Relaxed structures from a DFT study of Ti on Si's site in GeSi3 (P-4m2)

They can include metastable forms and reference structures, such as a clean host or a free molecule. Learned potentials proposed many of the starting structures, and made any amorphous part.

A periodic cell (Ge12Si35Ti, atomic moments summing to 1.4 μB), relaxed in r2SCAN:
48
Lattice="-3.8855 -7.7711 -5.4926 3.8855 -7.7711 5.4926 -7.7711 3.8855 5.4926" pbc="T T T"
Si -5.903 -5.847 -2.686
Si -1.949 -11.646 -1.451
Si -5.85 -7.783 -1.368
Si -1.896 -7.784 -1.361
Si -5.848 -3.906 -1.369
Si -1.9 -3.891 -1.358
Ge -3.871 -7.788 -0.006
Ge -7.773 -3.876 0.027
Ge -3.869 -3.881 -0.005
Ti 0.031 -13.636 1.341
Si 0.001 -9.76 1.423
Si -3.868 -9.733 1.392
Si -7.752 -5.841 1.401
Si -3.855 -5.833 1.379
Si 0.008 -5.845 1.409
Si -3.855 -1.953 1.413
Si -7.743 -1.94 1.431
Si 0.025 -1.933 1.429
Si -5.81 -9.735 2.724
Si 1.935 -5.855 2.749
Si -9.688 -5.8 2.738
Si -5.789 -5.818 2.706
Si -1.932 -5.844 2.748
Si -5.793 -1.954 2.744
Si -1.942 -9.748 2.756
Si -9.599 -1.945 2.829
Si -1.921 -1.94 2.757
Si -5.787 -11.697 4.045
Si -5.796 -7.766 4.036
Si 1.926 -7.83 4.045
Si -1.931 -7.796 4.088
Si -5.805 -3.904 4.09
Si -1.923 -3.895 4.085
Si -5.808 -0.014 4.095
Ge -7.76 -7.674 5.365
Ge -3.88 -7.794 5.479
Ge 0.018 -7.799 5.481
Ge -7.735 -3.917 5.516
Ge -3.865 -3.907 5.491
Ge 0.022 -3.903 5.481
Ge -7.738 0.005 5.518
Ge -3.888 -0.041 5.53
Si -3.886 -5.857 6.887
Si 0.009 -5.854 6.881
Si -3.893 -1.982 6.919
Si -5.824 -5.891 8.214
Si -1.928 -5.87 8.197
Ge -3.877 -4.041 10.842

A periodic cell (Ge12Si35Ti, charge -2, atomic moments summing to 1.2 μB), relaxed in r2SCAN:
48
Lattice="-3.8855 -7.7711 -5.4926 3.8855 -7.7711 5.4926 -7.7711 3.8855 5.4926" pbc="T T T"
Si -5.91 -5.853 -2.676
Si -1.932 -11.653 -1.447
Si -5.852 -7.793 -1.377
Si -1.879 -7.797 -1.371
Si -5.86 -3.908 -1.377
Si -1.879 -3.884 -1.361
Ge -3.862 -7.795 -0.009
Ge -7.782 -3.879 0.037
Ge -3.863 -3.891 -0.014
Ge 0.034 -7.821 0.052
Ge 0.039 -3.888 0.056
Ti 0.056 -13.642 1.443
Si 0.001 -9.792 1.385
Si -3.875 -9.74 1.392
Si 0.023 -5.859 1.405
Si -7.757 -5.843 1.41
Si -3.854 -5.836 1.375
Si -7.725 -1.95 1.445
Si -3.835 -1.963 1.406
Si 0.032 -1.919 1.388
Si -1.935 -9.755 2.75
Si 1.928 -9.781 2.726
Si -5.811 -9.744 2.743
Si -9.705 -5.816 2.746
Si -5.781 -5.831 2.723
Si -5.77 -1.959 2.748
Si -1.923 -5.854 2.752
Si 1.937 -5.866 2.766
Si -1.897 -1.947 2.753
Si -9.556 -1.946 2.867
Si -5.819 -7.772 4.045
Si 1.94 -7.848 4.04
Si -5.815 -11.708 4.053
Si -1.928 -7.81 4.085
Si -5.813 -3.906 4.089
Si -1.916 -3.899 4.081
Si -5.811 -0.02 4.092
Ge -7.77 -7.785 5.415
Ge -3.884 -7.809 5.487
Ge 0.03 -7.802 5.486
Ge -3.866 -3.914 5.498
Ge 0.031 -3.916 5.49
Ge -3.886 -0.045 5.539
Si -3.898 -5.868 6.886
Si -0.001 -5.868 6.891
Si -3.893 -1.985 6.921
Si -1.935 -5.869 8.207
Ge -3.893 -3.944 10.891

A periodic cell (Ge12Si35Ti, charge -2), relaxed in r2SCAN with forces of up to 0.11 eV/Å left:
48
Lattice="-3.8855 -7.7711 -5.4926 3.8855 -7.7711 5.4926 -7.7711 3.8855 5.4926" pbc="T T T"
Si -5.897 -5.853 -2.689
Si -1.941 -11.658 -1.452
Si -5.838 -7.794 -1.385
Si -1.89 -7.805 -1.373
Si -5.847 -3.906 -1.386
Si -1.892 -3.884 -1.359
Ge -3.862 -7.795 0.004
Ge -7.773 -3.891 0.03
Ge -3.866 -3.897 0.005
Ti 0.072 -13.646 1.439
Si 0.008 -9.792 1.398
Si -3.877 -9.741 1.397
Si 0.012 -5.86 1.414
Si -7.754 -5.847 1.41
Si -3.863 -5.844 1.392
Si -7.723 -1.954 1.426
Si -3.851 -1.961 1.41
Si 0.027 -1.916 1.402
Si -1.934 -9.752 2.746
Si -5.813 -9.743 2.737
Si -9.697 -5.82 2.743
Si -5.79 -5.839 2.736
Si -1.928 -5.852 2.755
Si 1.939 -5.862 2.755
Si -5.781 -1.957 2.752
Si -1.909 -1.947 2.75
Si -9.543 -1.949 2.865
Si 1.925 -7.835 4.037
Si -5.814 -11.696 4.053
Si -5.811 -7.786 4.051
Si -1.928 -7.808 4.076
Si -5.812 -3.906 4.083
Si -1.921 -3.896 4.074
Si -5.809 -0.02 4.088
Ge -7.774 -7.784 5.419
Ge -3.873 -7.8 5.491
Ge 0.02 -7.799 5.492
Ge -7.737 -3.935 5.538
Ge -3.865 -3.912 5.496
Ge 0.025 -3.911 5.489
Ge -7.729 -0.002 5.546
Ge -3.878 -0.04 5.532
Si -3.887 -5.862 6.889
Si -0.002 -5.86 6.889
Si -3.892 -1.983 6.913
Si -5.827 -5.893 8.222
Si -1.93 -5.865 8.218
Ge -3.901 -3.948 10.893

A periodic cell (Ge24Si71Ti, charge -2, atomic moments summing to 1.1 μB), relaxed in r2SCAN:
96
Lattice="7.7711 0 -10.9852 3.8855 11.6566 -5.4926 7.7711 3.8855 10.9852" pbc="T T T"
Si 9.703 5.822 -13.705
Si 9.739 9.735 -13.746
Si 9.726 7.787 -12.405
Si 9.71 11.695 -12.408
Si 13.6 11.705 -12.415
Ge 7.781 7.824 -11
Ge 11.659 7.766 -10.986
Ge 11.656 11.651 -11.003
Ge 7.781 3.617 -10.921
Ge 7.773 0.352 -10.795
Si 7.791 5.868 -9.651
Si 11.658 5.817 -9.593
Si 7.757 9.737 -9.56
Si 11.655 9.719 -9.583
Si 15.555 13.585 -9.561
Ti 7.753 3.666 -8.388
Si 5.907 1.939 -8.297
Si 9.62 1.942 -8.316
Si 9.737 5.821 -8.234
Si 5.829 9.731 -8.213
Si 9.712 9.711 -8.235
Si 13.599 9.712 -8.238
Si 13.603 13.598 -8.232
Si 9.813 3.86 -6.859
Si 5.822 7.768 -6.893
Si 9.708 7.768 -6.89
Si 13.595 7.773 -6.894
Si 9.698 11.659 -6.886
Si 13.602 11.657 -6.887
Si 5.727 3.87 -6.841
Si 5.733 11.655 -6.844
Ge 3.898 0.005 -5.496
Ge 7.774 3.867 -5.47
Ge 3.886 7.816 -5.463
Ge 7.765 7.785 -5.488
Ge 11.654 7.776 -5.485
Ge 7.734 11.671 -5.503
Ge 11.65 11.656 -5.491
Ge 15.549 11.659 -5.485
Ge 3.834 3.917 -5.418
Ge 11.703 3.902 -5.43
Si 3.878 1.933 -4.07
Si 7.775 1.924 -4.082
Si 7.773 5.836 -4.093
Si 3.871 5.881 -4.051
Si 7.756 9.739 -4.081
Si 11.66 9.722 -4.073
Si 15.542 9.717 -4.08
Si 3.886 9.837 -4.145
Si 11.657 13.601 -4.078
Si 15.558 13.619 -4.089
Si 11.677 5.858 -4.05
Si 5.8 9.74 -2.756
Si 9.7 13.591 -2.755
Si 1.943 1.915 -2.729
Si 5.832 1.937 -2.745
Si 5.833 5.833 -2.736
Si 9.711 5.826 -2.739
Si 13.613 5.819 -2.717
Si 9.706 9.711 -2.745
Si 13.602 9.693 -2.731
Si 13.613 13.599 -2.75
Si 1.909 3.869 -1.387
Si 5.827 3.885 -1.399
Si 9.729 3.888 -1.39
Si 13.693 3.89 -1.352
Si 5.826 7.796 -1.412
Si 9.718 7.775 -1.394
Si 13.641 7.765 -1.372
Si 9.711 11.659 -1.402
Si 13.595 11.655 -1.406
Ge 3.875 3.865 -0.008
Ge 7.775 3.884 0.003
Ge 11.694 3.901 -0.011
Ge 7.766 7.778 0.003
Ge 11.67 7.752 -0.002
Ge 7.757 11.657 -0.01
Ge 11.654 11.657 0.003
Si 3.844 1.947 1.432
Si 7.771 5.834 1.411
Si 11.692 5.831 1.434
Si 7.779 9.729 1.41
Si 11.664 9.704 1.398
Si 11.659 13.598 1.421
Si 5.823 5.827 2.744
Si 9.724 5.823 2.741
Si 9.728 9.719 2.752
Si 13.589 9.707 2.751
Si 9.717 13.619 2.774
Si 5.833 3.882 4.089
Si 9.72 3.888 4.092
Si 9.712 7.773 4.089
Si 9.727 11.665 4.097
Ge 7.777 3.88 5.497
Ge 7.768 7.767 5.495
Si 7.775 5.828 6.908

A periodic cell (Ge24Si71Ti, charge -2, atomic moments summing to 0.9 μB), relaxed in r2SCAN:
96
Lattice="7.7711 0 -10.9852 3.8855 11.6566 -5.4926 7.7711 3.8855 10.9852" pbc="T T T"
Si 9.729 9.724 -13.737
Si 9.711 7.785 -12.4
Si 9.684 11.661 -12.373
Si 13.629 11.652 -12.37
Ge 7.778 7.779 -10.989
Ge 11.65 7.768 -10.99
Ge 7.764 11.641 -10.96
Ge 11.655 11.661 -11
Si 7.768 5.833 -9.594
Si 11.641 5.83 -9.58
Si 7.77 9.706 -9.578
Si 11.656 9.724 -9.586
Si 15.533 13.588 -9.592
Ti 7.785 1.903 -9.518
Si 5.842 9.688 -8.255
Si 9.867 1.944 -8.156
Si 5.831 5.817 -8.243
Si 9.703 5.819 -8.245
Si 9.716 9.708 -8.243
Si 13.597 9.705 -8.244
Si 13.597 13.594 -8.244
Si 5.794 3.896 -6.873
Si 9.744 3.899 -6.874
Si 5.823 7.764 -6.9
Si 9.714 7.768 -6.903
Si 13.596 7.772 -6.899
Si 5.836 11.633 -6.938
Si 9.709 11.661 -6.903
Si 13.604 11.656 -6.903
Ge 3.881 3.897 -5.455
Ge 7.77 3.88 -5.504
Ge 11.667 3.905 -5.467
Ge 3.887 7.759 -5.488
Ge 7.77 7.77 -5.497
Ge 11.653 7.77 -5.495
Ge 7.763 11.66 -5.504
Ge 11.655 11.663 -5.508
Ge 15.547 11.658 -5.495
Si 3.885 1.945 -4.077
Si 7.768 1.947 -4.087
Si 3.88 5.84 -4.069
Si 7.773 5.827 -4.088
Si 11.674 5.847 -4.062
Si 3.89 9.717 -4.103
Si 7.764 9.725 -4.091
Si 11.647 9.73 -4.1
Si 15.545 9.719 -4.088
Si 11.685 13.604 -4.084
Si 15.56 13.612 -4.086
Si 1.945 1.94 -2.751
Si 1.95 5.841 -2.754
Si 5.823 9.721 -2.753
Si 9.709 9.708 -2.758
Si 13.588 9.719 -2.773
Si 9.753 13.593 -2.754
Si 13.622 13.596 -2.751
Si 5.828 1.941 -2.748
Si 5.833 5.833 -2.744
Si 9.716 5.828 -2.746
Si 13.608 5.836 -2.734
Si 1.933 3.904 -1.426
Si 5.823 3.891 -1.405
Si 9.72 3.888 -1.408
Si 13.594 3.861 -1.442
Si 5.825 7.786 -1.407
Si 9.717 7.777 -1.404
Si 13.609 7.802 -1.419
Si 9.713 11.654 -1.412
Si 13.605 11.658 -1.412
Ge 3.873 3.884 -0.01
Ge 7.772 3.882 -0.008
Ge 11.667 3.888 -0.008
Ge 7.77 7.766 -0.001
Ge 11.666 7.77 -0.008
Ge 15.541 7.796 -0.029
Ge 7.783 11.618 0.018
Ge 11.657 11.648 -0.009
Si 3.936 1.95 1.406
Si 7.749 5.826 1.411
Si 11.616 5.837 1.408
Si 7.788 9.698 1.433
Si 11.661 9.713 1.408
Si 11.659 13.598 1.404
Si 5.81 5.825 2.741
Si 9.684 5.822 2.742
Si 9.697 13.578 2.717
Si 13.471 5.838 2.817
Si 9.729 9.696 2.758
Si 5.826 3.888 4.084
Si 9.719 3.885 4.086
Si 9.725 7.766 4.1
Si 9.718 11.656 4.085
Ge 11.657 15.488 5.405
Ge 7.772 3.884 5.487
Ge 7.772 7.766 5.489
Si 7.771 5.832 6.903

A periodic cell (Ge12Si35Ti, charge -3, atomic moments summing to 0.9 μB), relaxed in r2SCAN:
48
Lattice="-3.8855 -7.7711 -5.4926 3.8855 -7.7711 5.4926 -7.7711 3.8855 5.4926" pbc="T T T"
Si -1.947 -9.663 -2.744
Si -5.932 -5.829 -2.674
Si -1.948 -11.628 -1.466
Si -5.864 -7.766 -1.385
Si -1.887 -7.77 -1.373
Si -5.888 -3.882 -1.385
Si -1.886 -3.846 -1.354
Ge -7.78 -7.794 0.049
Ge -3.875 -7.765 -0.014
Ge -7.812 -3.852 0.032
Ge -3.883 -3.866 -0.015
Ge 0.016 -7.815 0.059
Ge 0.036 -3.847 0.066
Si -0.012 -9.794 1.383
Si -3.892 -9.715 1.373
Si -7.776 -5.813 1.403
Si -3.868 -5.812 1.368
Si 0.01 -5.844 1.392
Si -7.743 -1.928 1.437
Si -3.856 -1.934 1.404
Si 0.016 -1.865 1.388
Ti 0.055 -13.625 1.48
Si 1.92 -9.759 2.728
Si -5.824 -9.717 2.731
Si -1.956 -9.731 2.745
Si -5.798 -5.808 2.721
Si -1.934 -5.835 2.746
Si -5.791 -1.926 2.749
Si 1.92 -5.843 2.759
Si -1.917 -1.912 2.752
Si -9.549 -1.911 2.893
Si -5.839 -11.678 4.031
Si -5.826 -7.753 4.03
Si 1.918 -7.821 4.023
Si -1.94 -7.788 4.068
Si -5.844 -3.883 4.071
Si -1.942 -3.872 4.062
Si -5.817 0.007 4.084
Ge -7.782 -7.808 5.403
Ge -3.893 -7.786 5.482
Ge 0.012 -7.779 5.479
Ge -3.894 -3.89 5.484
Ge 0.01 -3.892 5.475
Si -3.911 -5.841 6.872
Si -0.018 -5.846 6.879
Si -3.911 -1.969 6.91
Si -1.951 -5.851 8.204
Ge -3.913 -3.887 10.88

A periodic cell (Ge12Si35Ti, charge -4, atomic moments summing to 1.2 μB), relaxed in r2SCAN with forces of up to 0.12 eV/Å left:
48
Lattice="-3.8855 -7.7711 -5.4926 3.8855 -7.7711 5.4926 -7.7711 3.8855 5.4926" pbc="T T T"
Si -1.951 -9.654 -2.741
Si -5.916 -5.838 -2.716
Si -1.956 -11.625 -1.481
Si -5.876 -7.757 -1.397
Si -1.89 -7.776 -1.362
Si -5.87 -3.897 -1.417
Si -1.868 -3.842 -1.348
Ge -3.886 -7.769 -0.016
Ge -7.792 -3.859 0.029
Ge -3.876 -3.866 -0.03
Ge 0.025 -7.818 0.07
Ge 0.043 -3.844 0.086
Si -0.012 -9.809 1.389
Si -3.896 -9.717 1.369
Si -7.784 -5.818 1.409
Si -3.875 -5.809 1.362
Si -0.002 -5.841 1.4
Si -7.73 -1.928 1.435
Si -3.856 -1.944 1.405
Si 0.014 -1.853 1.394
Ti 0.109 -13.618 1.508
Si 1.918 -9.759 2.733
Si -5.824 -9.716 2.735
Si -1.956 -9.734 2.739
Si -5.804 -5.804 2.722
Si -1.942 -5.832 2.744
Si -5.78 -1.931 2.746
Si 1.912 -5.84 2.757
Si -1.921 -1.911 2.758
Si -9.503 -1.905 2.925
Si -5.838 -11.682 4.037
Si 1.913 -7.812 4.019
Si -5.84 -7.749 4.032
Si -1.956 -7.791 4.061
Si -5.837 -3.88 4.065
Si -1.94 -3.876 4.064
Si -5.832 0.005 4.072
Ge -7.8 -7.824 5.403
Ge -3.9 -7.793 5.487
Ge -0.001 -7.78 5.475
Ge -3.89 -3.883 5.492
Ge 0.011 -3.901 5.479
Ge -3.905 -0.013 5.533
Si -0.034 -5.852 6.877
Si -3.912 -5.844 6.871
Si -3.916 -1.957 6.914
Si -1.954 -5.848 8.203
Ge -3.921 -3.868 10.888

A periodic cell (Ge24Si71Ti), relaxed in r2SCAN:
96
Lattice="7.7711 0 -10.9852 3.8855 11.6566 -5.4926 7.7711 3.8855 10.9852" pbc="T T T"
Si 9.72 9.711 -13.742
Si 9.712 7.775 -12.391
Si 9.699 11.638 -12.368
Si 13.615 11.636 -12.367
Ge 11.652 7.769 -10.99
Ge 11.656 11.657 -10.987
Si 7.77 5.847 -9.588
Si 11.65 5.831 -9.583
Si 7.769 9.709 -9.582
Si 11.656 9.716 -9.584
Si 15.534 13.594 -9.591
Ti 7.777 1.954 -9.53
Si 9.862 1.941 -8.151
Si 9.71 5.828 -8.246
Si 9.713 9.709 -8.244
Si 13.598 9.707 -8.243
Si 13.598 13.594 -8.241
Si 5.807 3.901 -6.87
Si 9.733 3.908 -6.87
Si 5.829 7.764 -6.895
Si 9.715 7.771 -6.896
Si 13.596 7.771 -6.894
Si 5.838 11.642 -6.915
Si 9.71 11.657 -6.899
Si 13.598 11.653 -6.897
Ge 3.872 3.893 -5.472
Ge 7.771 3.882 -5.493
Ge 11.669 3.899 -5.474
Ge 7.772 7.77 -5.497
Ge 11.656 7.773 -5.494
Ge 7.77 11.655 -5.498
Ge 11.654 11.661 -5.503
Ge 15.54 11.656 -5.495
Si 3.888 1.944 -4.088
Si 7.769 1.945 -4.087
Si 3.885 5.833 -4.083
Si 7.773 5.832 -4.09
Si 11.665 5.843 -4.076
Si 3.889 9.7 -4.1
Si 7.77 9.718 -4.092
Si 11.648 9.726 -4.099
Si 15.542 9.717 -4.089
Si 11.677 13.602 -4.09
Si 15.551 13.602 -4.091
Si 1.949 5.836 -2.754
Si 5.828 9.71 -2.755
Si 9.712 9.709 -2.751
Si 13.588 9.721 -2.763
Si 9.747 13.596 -2.75
Si 13.614 13.596 -2.751
Si 5.826 1.94 -2.748
Si 5.831 5.826 -2.747
Si 9.715 5.826 -2.748
Si 13.604 5.827 -2.743
Si 1.958 3.891 -1.425
Si 5.829 3.886 -1.402
Si 9.711 3.885 -1.404
Si 13.586 3.87 -1.424
Si 5.824 7.774 -1.403
Si 9.71 7.771 -1.402
Si 13.585 7.786 -1.42
Si 9.713 11.654 -1.406
Si 13.601 11.658 -1.404
Ge 15.543 7.832 -0.065
Ge 3.886 3.886 -0.004
Ge 7.771 3.883 -0.002
Ge 11.655 3.881 -0.006
Ge 7.766 7.768 -0.003
Ge 11.653 7.771 -0.003
Ge 7.782 11.634 0.012
Ge 11.656 11.654 -0.008
Ge 15.544 11.668 -0.006
Ge 15.529 15.533 0.011
Si 3.935 1.946 1.397
Si 7.749 5.83 1.401
Si 11.607 5.829 1.398
Si 7.778 9.703 1.416
Si 11.655 9.716 1.401
Si 11.654 13.599 1.401
Si 5.816 5.827 2.744
Si 9.68 5.825 2.744
Si 9.72 9.701 2.748
Si 13.596 9.707 2.739
Si 9.701 13.582 2.73
Si 13.602 13.584 2.738
Si 13.46 5.827 2.828
Si 5.827 3.887 4.088
Si 9.71 3.883 4.088
Si 9.712 7.768 4.097
Si 9.71 11.649 4.089
Ge 11.651 15.497 5.437
Ge 7.769 3.884 5.491
Ge 7.767 7.77 5.493
Ge 11.655 11.643 5.485
Si 7.769 5.831 6.896
Si 9.713 5.82 8.231

A periodic cell (Ge12Si35Ti, charge -1, atomic moments summing to 0.6 μB), relaxed in r2SCAN with forces of up to 0.13 eV/Å left:
48
Lattice="-3.8855 -7.7711 -5.4926 3.8855 -7.7711 5.4926 -7.7711 3.8855 5.4926" pbc="T T T"
Si -2.067 -5.842 -2.856
Si -5.736 -5.805 -2.827
Si -1.935 -9.742 -2.736
Si -1.952 -7.75 -1.473
Si -1.888 -11.738 -1.421
Si -5.831 -7.732 -1.44
Si -1.872 -3.947 -1.389
Si -5.924 -3.898 -1.316
Ge -3.876 -7.795 -0.038
Ge -7.876 -3.882 0.02
Ge -3.89 -3.91 0.044
Ge -0.016 -12.201 0.074
Si -3.855 -9.751 1.346
Si 0.009 -9.687 1.345
Si -7.783 -5.859 1.384
Si -3.894 -5.878 1.399
Si 0.001 -5.821 1.376
Si -7.821 -1.939 1.421
Si -3.87 -1.935 1.388
Si 0.032 -1.772 1.356
Ti -0.041 -11.796 2.58
Si -5.793 -9.766 2.689
Si -1.938 -5.841 2.733
Si -5.839 -1.975 2.719
Si -1.907 -1.913 2.716
Si -1.945 -9.709 2.761
Si -5.852 -5.9 2.75
Si -5.873 -11.709 4.017
Si -1.917 -3.878 4.047
Si -5.891 -7.871 4.087
Si -1.941 -7.78 4.097
Si 2.014 -7.805 4.076
Si -5.814 -3.929 4.054
Si -5.829 -0.023 4.055
Ge -7.787 -3.851 5.421
Ge 0.035 -3.931 5.448
Ge -7.726 -11.332 5.49
Ge -3.914 -7.804 5.464
Ge 0.043 -7.786 5.451
Ge -3.866 -3.909 5.458
Ge -3.884 -0.027 5.466
Ge -7.733 0.085 5.526
Si -3.891 -5.862 6.855
Si 0.044 -5.857 6.873
Si -3.879 -1.973 6.864
Si -1.923 -5.872 8.178
Si -5.813 -5.833 8.234
Si -5.837 -1.996 8.198

A periodic cell (Ge12Si35Ti, charge -1, atomic moments summing to 0.7 μB), relaxed in r2SCAN with forces of up to 0.19 eV/Å left:
48
Lattice="-3.8855 -7.7711 -5.4926 3.8855 -7.7711 5.4926 -7.7711 3.8855 5.4926" pbc="T T T"
Si -5.873 -5.827 -2.677
Si -1.942 -11.624 -1.519
Si -5.83 -7.779 -1.392
Si -1.896 -7.793 -1.414
Si -5.835 -3.875 -1.392
Si -1.884 -3.863 -1.41
Ge -3.836 -11.661 -0.046
Ge -3.852 -7.773 -0.021
Ge -7.772 -3.868 -0.008
Ge -3.847 -3.861 -0.03
Ti 0.011 -13.612 1.329
Si 0.005 -9.789 1.338
Si 0.012 -1.901 1.348
Si -3.854 -9.723 1.362
Si 0.024 -5.854 1.359
Si -7.759 -5.827 1.359
Si -3.848 -5.81 1.353
Si -7.752 -1.942 1.406
Si -3.85 -1.938 1.385
Si -5.8 -9.738 2.692
Si -1.918 -9.736 2.722
Si -9.712 -5.797 2.68
Si -5.789 -5.825 2.681
Si -1.915 -5.827 2.718
Si -5.797 -1.944 2.723
Si -1.907 -1.917 2.721
Si -9.616 -1.936 2.809
Si -5.784 -11.705 3.991
Si -5.787 -7.772 3.997
Si 1.941 -7.832 3.985
Si -5.811 -3.902 4.047
Si -1.904 -3.874 4.049
Si -1.906 -7.785 4.051
Si -5.798 0.002 4.054
Ge -7.763 -7.743 5.322
Ge -3.867 -7.798 5.449
Ge -3.861 -3.902 5.446
Ge 0.054 -7.788 5.451
Ge -7.743 -3.928 5.482
Ge -7.733 0.009 5.49
Ge -3.879 -0.031 5.5
Si -3.87 -5.853 6.83
Si 0.067 -5.845 6.837
Si -3.882 -1.98 6.87
Si -5.822 -5.879 8.148
Si -1.895 -5.863 8.143
Si -5.828 -1.965 8.199
Ge -3.873 -3.958 10.816

A periodic cell (Ge24Si71Ti, charge -1, atomic moments summing to 0.7 μB), relaxed in r2SCAN:
96
Lattice="7.7711 0 -10.9852 3.8855 11.6566 -5.4926 7.7711 3.8855 10.9852" pbc="T T T"
Si 9.723 9.72 -13.741
Si 9.708 7.778 -12.397
Si 13.619 11.641 -12.369
Si 9.683 11.651 -12.367
Ge 11.648 7.765 -10.99
Ge 7.758 11.638 -10.966
Ge 11.652 11.656 -10.994
Si 7.765 5.827 -9.603
Si 11.638 5.823 -9.587
Si 7.761 9.697 -9.589
Si 11.651 9.717 -9.589
Si 15.533 13.587 -9.602
Ti 7.781 1.931 -9.543
Si 13.596 13.592 -8.251
Si 9.849 1.94 -8.153
Si 9.698 5.815 -8.249
Si 9.706 9.703 -8.249
Si 13.595 9.703 -8.247
Si 5.793 3.889 -6.868
Si 9.74 3.896 -6.869
Si 5.824 7.758 -6.904
Si 9.709 7.762 -6.902
Si 13.593 7.768 -6.897
Si 5.826 11.631 -6.934
Si 9.697 11.656 -6.905
Si 13.595 11.653 -6.903
Ge 3.876 3.895 -5.46
Ge 7.767 3.881 -5.5
Ge 11.664 3.905 -5.469
Ge 7.766 7.767 -5.499
Ge 11.648 7.769 -5.498
Ge 7.754 11.656 -5.504
Ge 11.643 11.662 -5.515
Ge 15.54 11.656 -5.502
Si 3.879 1.942 -4.09
Si 7.762 1.944 -4.091
Si 3.878 5.84 -4.084
Si 7.769 5.826 -4.092
Si 11.67 5.845 -4.072
Si 3.882 9.711 -4.115
Si 7.761 9.718 -4.096
Si 11.642 9.73 -4.112
Si 15.543 9.718 -4.098
Si 11.677 13.601 -4.095
Si 15.558 13.605 -4.098
Si 5.818 1.94 -2.752
Si 5.816 9.717 -2.761
Si 9.707 9.707 -2.761
Si 13.581 9.72 -2.783
Si 9.741 13.593 -2.761
Si 13.619 13.593 -2.759
Si 5.826 5.831 -2.747
Si 9.714 5.826 -2.75
Si 13.605 5.832 -2.745
Si 1.941 3.901 -1.439
Si 5.819 3.887 -1.404
Si 9.715 3.883 -1.406
Si 13.593 3.859 -1.444
Si 5.822 7.781 -1.405
Si 9.714 7.772 -1.403
Si 13.596 7.8 -1.433
Si 9.707 11.651 -1.411
Si 13.6 11.652 -1.414
Ge 15.539 7.81 -0.071
Ge 3.869 3.879 -0.012
Ge 7.768 3.884 -0.008
Ge 11.666 3.885 -0.013
Ge 7.767 7.766 -0.004
Ge 11.664 7.767 -0.01
Ge 7.775 11.621 0.012
Ge 11.653 11.648 -0.015
Ge 15.543 11.657 -0.008
Si 3.919 1.944 1.4
Si 7.749 5.827 1.402
Si 11.626 5.83 1.4
Si 7.783 9.698 1.42
Si 11.659 9.709 1.397
Si 11.655 13.594 1.393
Si 5.808 5.823 2.737
Si 9.689 5.823 2.733
Si 9.725 9.697 2.75
Si 13.599 9.695 2.737
Si 9.695 13.578 2.713
Si 13.608 13.574 2.728
Si 13.479 5.831 2.822
Si 5.821 3.883 4.086
Si 9.715 3.882 4.083
Si 9.721 7.763 4.097
Si 9.713 11.651 4.084
Ge 11.65 15.491 5.412
Ge 7.77 3.881 5.482
Ge 7.77 7.767 5.485
Ge 11.657 11.643 5.485
Si 7.768 5.828 6.889
Si 9.711 5.819 8.226
Si 9.724 9.728 8.223

A periodic cell (Ge12Si35Ti), relaxed in HSE06:
48
Lattice="-3.8855 -7.7711 -5.4926 3.8855 -7.7711 5.4926 -7.7711 3.8855 5.4926" pbc="T T T"
Si -5.934 -5.848 -2.668
Si -1.948 -11.658 -1.438
Si -5.837 -7.806 -1.374
Si -1.906 -7.802 -1.378
Si -5.833 -3.886 -1.38
Si -1.907 -3.883 -1.378
Ge -3.869 -7.784 0
Ge -7.764 -3.89 0.022
Ge -3.865 -3.893 -0.002
Ti 0.008 -13.627 1.386
Si 0.005 -9.751 1.405
Si -3.874 -9.731 1.389
Si -7.752 -5.845 1.399
Si -3.856 -5.835 1.385
Si 0.019 -5.848 1.402
Si -3.855 -1.957 1.399
Si -7.721 -1.947 1.408
Si 0.023 -1.945 1.407
Si -5.816 -9.731 2.734
Si -1.94 -9.736 2.746
Si -9.696 -5.823 2.737
Si -5.793 -5.825 2.724
Si -1.923 -5.842 2.747
Si -5.787 -1.957 2.749
Si -1.921 -1.951 2.748
Si -9.585 -1.954 2.822
Si -5.787 -7.77 4.047
Si -5.787 -11.689 4.053
Si -1.926 -7.792 4.081
Si 1.931 -7.816 4.053
Si -5.809 -3.901 4.089
Si -1.925 -3.897 4.084
Si -5.813 -0.015 4.087
Ge -7.753 -7.713 5.396
Ge -3.869 -7.792 5.485
Ge 0.016 -7.796 5.487
Ge -7.743 -3.909 5.512
Ge -3.869 -3.905 5.491
Ge 0.016 -3.902 5.488
Ge -7.743 -0.012 5.512
Ge -3.889 -0.028 5.517
Si -3.889 -5.852 6.876
Si -0.017 -5.853 6.874
Si -3.883 -1.973 6.897
Si -5.826 -5.872 8.219
Si -1.944 -5.858 8.216
Si -5.821 -1.966 8.239
Ge -3.872 -3.99 10.88

A periodic cell (Ge12Si35Ti, charge -2, net moment 2 μB), relaxed in HSE06:
48
Lattice="-3.8855 -7.7711 -5.4926 3.8855 -7.7711 5.4926 -7.7711 3.8855 5.4926" pbc="T T T"
Si -5.916 -5.855 -2.674
Si -1.933 -11.641 -1.446
Si -5.852 -7.793 -1.375
Si -1.873 -7.792 -1.365
Si -5.865 -3.913 -1.374
Si -1.872 -3.884 -1.361
Ge -3.853 -11.686 0.005
Ge -3.863 -7.788 -0.01
Ge -7.783 -3.871 0.042
Ge -3.861 -3.892 -0.024
Ge 0.034 -7.818 0.059
Ge 0.036 -3.884 0.062
Ti 0.048 -13.641 1.439
Si -0.007 -9.796 1.37
Si -3.879 -9.732 1.394
Si 0.037 -5.855 1.405
Si -7.757 -5.844 1.403
Si -3.843 -5.828 1.373
Si -3.834 -1.973 1.406
Si 0.034 -1.915 1.38
Si -7.725 -1.948 1.459
Si -1.937 -9.756 2.75
Si 1.915 -9.785 2.713
Si -9.707 -5.81 2.739
Si -5.777 -5.833 2.711
Si -5.816 -9.742 2.751
Si -1.913 -5.854 2.752
Si 1.943 -5.869 2.781
Si -5.767 -1.957 2.752
Si -1.895 -1.948 2.75
Si -9.565 -1.944 2.869
Si 1.944 -7.864 4.042
Si -5.814 -7.762 4.047
Si -5.811 -11.715 4.055
Si -1.928 -7.809 4.092
Si -5.817 -3.91 4.088
Si -1.913 -3.9 4.088
Si -5.814 -0.015 4.099
Ge -7.767 -7.779 5.401
Ge -3.884 -7.811 5.493
Ge 0.033 -7.812 5.487
Ge -3.87 -3.912 5.493
Ge -3.884 -0.052 5.538
Si -3.903 -5.866 6.883
Si -0.003 -5.875 6.891
Si -3.896 -1.99 6.924
Si -1.939 -5.868 8.199
Ge -3.89 -3.95 10.882
